Computed values

SiH2Cl* dissociation into SiHCl* and H* on the Si-terminated C49-TiSi2(021) surface (a < c < b) / rev-vdW-DF2 (remark: this method missed its lab check; the barrier may be too low, as DFT didn't follow the whole path) / reaction barrier measured from the adsorbed reactant 0.53 eV
baddeleyite-type HfO2, P_Hf defect, μ_tot(q = +1) = 0 μB, μ_tot(q = 0) = 1 μB, q = 0 in a metastable atomic configuration / HISS (remark: one charge is never the lowest (negative U)) / ΔQ in the one-dimensional configuration coordinate diagram (+1/0) 3.54 amu^½ Å / largest atomic displacement between the +1 and 0 charge states 0.23 Å
(0001)-oriented β-Si3N4 with 6.0 NH2 and 6.0 NH surface species per nm², band of the scissor of NH2 bonded to Si (7 modes per cell) at the reacting site before the step N-H* + MoCl5 → N-MoCl4* + HCl, 1.5 nm² supercell / rev-vdW-DF2 (remark: not checked against measurements) / IR intensity per cell with the field normal to the surface 200 km/mol
non-crystalline InGaZnO4, O atom (bonded to 1 In, 1 Ga and 1 Zn; 3.11 Å from the defect) at interstitial H (charge -1; as H on metal; nearest metals In at 1.8 Å, In at 1.9 Å, Ga at 3.1 Å, Ga at 3.2 Å and Zn at 3.4 Å) / r²SCAN (remark: not checked against measurements; a learned potential made the glass; usually not the lowest form at this charge; includes a lasting rearrangement of the glass; without the cell's charged background, about 0.2 eV higher per unit of positive charge; with the core hole its sign may differ) / initial-state ΔBE(O 1s) vs. the O mean in the defect-free film -0.36 eV / defect-induced initial-state shift in the O 1s binding energy of the same atom 0.09 eV
the reaction OSiO* → SiO* + O* on Si-terminated PtSi(011) (axes b < a < c) / rev-vdW-DF2 (remark: this method missed its lab check) / reaction barrier measured from the adsorbed reactant 1.62 eV
SiOCN glass (H atomic fraction 11%, model stoichiometry Si40O40N18C10H14), one HCl molecule, min.-energy site, 1 cell, d(center–nearest atom) = 3.17 Å in pristine glass, min. contact d(H···N) = 1.87 Å / PBE0-D3(BJ) on r2SCAN+rVV10 geometries (remark: not checked against measurements; the glass is a bond-switching model; for the intact gas, which may also react with the glass) / insertion energy (from the gas phase, negative when bound) -0.59 eV
Ir(cyclo[C(CHCH3)CHCHCHCH]) adsorbed on Si-terminated IrSi(011) (axes b < a < c) / rev-vdW-DF2 / d_min(Ir–Si), adsorbate Ir to surface Si 2.35 Å / d_min(Ir_ads-Ir_surf) 2.79 Å / d_min(C–Si), adsorbate C to surface Si 1.96 Å / longest C-C bond length in the adsorbate 1.53 Å / maximum Ir-C bond length within the adsorbate 2.38 Å
amorphous In-Ga-Zn oxide (In:Ga:Zn = 2:1:1), In atom (bonded to 5 O; 2.50 Å from the defect) at interstitial H (charge -1; as H on metal; nearest metals Zn at 1.7 Å, Zn at 1.7 Å, In at 2.5 Å, Ga at 3.0 Å and Zn at 3.2 Å) / LAK on r2SCAN geometries (remark: such values missed their lab check, which had only other elements; a learned potential made the glass; usually not the lowest form at this charge) / QCC C_Q for In-115 158 MHz
amorphous oxide with a metal composition of In:Ga:Zn = 2:2:1, Ga atom (bonded to 4 O; 3.89 Å from the defect) at interstitial H (charge -1; as a hydroxyl; nearest metals Zn at 2.4 Å, Zn at 2.5 Å, In at 2.8 Å, In at 2.9 Å and In at 2.9 Å) / LAK on r2SCAN geometries (remark: such values missed their lab check; a learned potential made the glass; metals trap two of the electrons, and in HSE06 such forms are almost never as stable as charge +1; includes a lasting rearrangement of the glass) / ⁷¹Ga quadrupole coupling constant (C_Q) 22.5 MHz
amorphous SiO2 with 4.1 OH per nm², reaction Mo(CO)6 → Mo(CO)5* + CO at a full inhibitor layer of butanoic acid (bound by nPrCOOH + OH* → C4H7O2* + H2O; 3.4 per nm²), 1.45 nm² cell / HSE06-D3(BJ)//r2SCAN+rVV10 (remark: not checked against measurements; one patch of a glass that a learned potential made; the slab has a lower form) / TS energy relative to separated reactants 0.99 eV / activation barrier from the adsorbed state 1.57 eV / transition-state destabilization by the inhibitor (positive if raised), inhibited minus uninhibited surface at their respective best sites 0.74 eV / reaction energy from the separated reactants to the adsorbed products 0.57 eV / reaction energy to the fully separated products, referenced to the separated reactants 0.88 eV
non-crystalline In-Ga oxide of metal composition In:Ga = 1:2, O atom (bonded to 1 In and 2 Ga; 3.91 Å from the defect) at an O vacancy holding two H (charge +2; as one H on metal and a hydroxyl; the missing O was bonded to 4 Ga; nearest metals Ga at 1.8 Å, Ga at 2.0 Å, Ga at 2.2 Å, Ga at 2.2 Å and Ga at 3.3 Å) / r²SCAN (remark: such values missed their lab check; a learned potential made the glass) / ¹⁷O NMR quadrupolar coupling parameter C_Q 4.99 MHz / electric field gradient asymmetry parameter 0.38
O-loss channel forming IrI⁻ in DEA to gaseous IrOI / ωB97M-V//ωB97X-D3(BJ) (remark: not checked against measurements; a ground state's spin is unsure; spin-contaminated) / thermodynamic threshold (T = 0 K) 2.73 eV